Calculated properties

Task: estimate the r²SCAN result for Au on Y's site in YAG (Y3Al5O12) [Ia-3d] (remark: the spin is unsure).
Answer: Au local moment for q = -1 (PAW sphere) 0.52 μ_B